| Formula | Space group | Case | Functional | Remark | Result |
|---|---|---|---|---|---|
| rutile GeO2 | P42/mnm | interstitial As, with the pure elements as reservoirs | r²SCAN with HSE06 band edges | a lower state may be missing; an unsure finite-size correction; not checked against measurements | defect formation energy at mid-gap 4.81 eV; equilibrium charge state for a mid-gap Fermi level 3 e |
| B-tantalum(V) oxide | - | sodium in an interstitial position (Na_i), using elemental reference phases for the atomic chemical potentials | r²SCAN with HSE06 band edges | a lower state may be missing; not checked against measurements | defect formation energy at mid-gap -1.97 eV; equilibrium charge state for a mid-gap Fermi level 1 e |
| ordered In0.125Al0.875N | Cm, No. 8 | beryllium atom occupying an indium lattice site (Be_In), ordered compound, μ_i set to the pure elements | HSE06 hybrid DFT | not checked against measurements | defect formation energy at mid-gap -1.67 eV; equilibrium charge state for a mid-gap Fermi level -1 e; defect formation energy at the valence band maximum (q = 0) -0.43 eV; defect formation energy at the valence band maximum (q = -1) 0.60 eV |
| t-zirconium oxide | - | fluorine atom occupying an oxygen lattice site (F_O), using elemental reference phases for the atomic chemical potentials | rev-vdW-DF2 with HSE06 band edges | not checked against measurements | defect formation energy at mid-gap -0.99 eV; equilibrium charge state for a mid-gap Fermi level 1 e |
| 2H-molybdenum(IV) telluride | P6_3/mmc, No. 194 | tin atom occupying a tellurium lattice site (Sn_Te), using elemental reference phases for the atomic chemical potentials | r²SCAN+rVV10 with HSE06 band edges | not checked against measurements | defect formation energy at mid-gap 2.05 eV; equilibrium charge state for a mid-gap Fermi level 0.00 e |
| tetragonal perovskite barium titanium oxide | - | zinc atom occupying a barium lattice site (Zn_Ba), using elemental reference phases for the atomic chemical potentials | r²SCAN with HSE06 band edges | the perfect host is probably unstable at 0 K; not checked against measurements | defect formation energy at mid-gap 5.14 eV; equilibrium charge state for a mid-gap Fermi level 0.00 e |
| 3C-SiC | F-43m | interstitial Mg, with the pure elements as reservoirs | HSE06 hybrid DFT | a lower state may be missing; not checked against measurements | defect formation energy at mid-gap 4.69 eV; equilibrium charge state for a mid-gap Fermi level 2 e; defect formation energy at the valence band maximum (q = +2) 2.46 eV |
| ordered GeSe0.75S0.25 | P-1, No. 2 | chlorine in an interstitial position (Cl_i), ordered compound, μ_i set to the pure elements | rev-vdW-DF2 with HSE06 band edges | a lower state may be missing; not converged with the cell's size; not checked against measurements | defect formation energy at mid-gap -0.12 eV; equilibrium charge state for a mid-gap Fermi level -1 e |
| zinc-blende Ge0.5Si0.5 | F-43m, No. 216 | tungsten in an interstitial position (W_i), using elemental reference phases for the atomic chemical potentials | rev-vdW-DF2 with HSE06 band edges | a lower state may be missing; not checked against measurements | defect formation energy at mid-gap 3.83 eV; equilibrium charge state for a mid-gap Fermi level 0.00 e |
| monoclinic arsenic(III) selenide | P2_1/c, No. 14 | tantalum in an interstitial position (Ta_i), using elemental reference phases for the atomic chemical potentials | HSE06 hybrid DFT | a lower state may be missing; a hybrid suits this metal reservoir poorly; not checked against measurements | defect formation energy at mid-gap 0.40 eV; equilibrium charge state for a mid-gap Fermi level 1 e; defect formation energy at the valence band maximum (q = +4) -1.52 eV; defect formation energy at the valence band maximum (q = +1) -0.63 eV; defect formation energy at the valence band maximum (q = -1) 1.82 eV |
| tetragonal lead titanium oxide | - | sodium atom occupying a lead lattice site (Na_Pb), using elemental reference phases for the atomic chemical potentials | rev-vdW-DF2 with HSE06 band edges | not checked against measurements | defect formation energy at mid-gap -1.10 eV; equilibrium charge state for a mid-gap Fermi level -1 e |
| α-aluminium oxide | R-3c, No. 167 | silver atom occupying an aluminum lattice site (Ag_Al), using elemental reference phases for the atomic chemical potentials | HSE06 hybrid DFT | not checked against measurements | defect formation energy at mid-gap 8.94 eV; equilibrium charge state for a mid-gap Fermi level -2 e; defect formation energy at the valence band maximum (q = +2) 8.25 eV; defect formation energy at the valence band maximum (q = +1) 9.05 eV; defect formation energy at the valence band maximum (q = 0) 10.44 eV; defect formation energy at the valence band maximum (q = -1) 13.33 eV |